bare Ru(0001), C atom (bonded to 3 H and N; one of 4 alike) of intact adsorbed Hf(NEtMe)4, coverage 0.63 per nm² by r²SCAN ΔSCF on r²SCAN+rVV10 geometries (remark: its lab check passed, but had no case like this) => C 1s core-level binding energy relative to EF (calibrated against one experimental peak) 285.39 eV
clean Si-Co-Si trilayer-terminated CoSi2(111), C atom (bonded to O and Co, and to Co of the surface) of intact adsorbed CoCp(CO)2, adsorbate coverage of 0.91 per nm² by RPBE ΔSCF on r²SCAN+rVV10 geometries (remark: its lab check passed, but had no case like this; partly dissociated, with a bond stretched by over 18%) => C 1s core-level binding energy relative to EF (calibrated against one experimental peak) 285.66 eV
hydroxylated α-cristobalite SiO2(101) (single silanols, 4.9 OH/nm²), C atom (in C6H17HfN2O2; bonded to 2 H, N and C; one of 2 alike) of the adsorbed product of the step O-Hf(NEtMe)3* + H2O2 → O-Hf(NEtMe)2(OOH)* + HNEtMe (earlier: Hf(NEtMe)4 binds at O-H and loses NEtMe as HNEtMe), adsorbate coverage of 0.61 per nm² by PBEsol ΔSCF on r²SCAN+rVV10 geometries (remark: its lab check passed, but had no case like this; the product may have lower forms) => binding energy Eb of the carbon 1s level with respect to the vacuum level of the surface without adsorbates (calibrated to one measured line) 290.62 eV
TiN(111), with a full layer of O in the places of the next N, and H on one O in three, C atom (in C6H18HfN3; bonded to 3 H and N; one of 6 alike) of the adsorbed product of the step O-H* + Hf(NMe2)4 → O-Hf(NMe2)3* + HNMe2, coverage 1.08 per nm² by r²SCAN ΔSCF on r²SCAN+rVV10 geometries (remark: its lab check passed, but had no case like this; an idealized termination; the product may have lower forms; the hole is probably overscreened in this small cell) => C 1s core-level binding energy relative to EF (calibrated against one experimental peak) 286.32 eV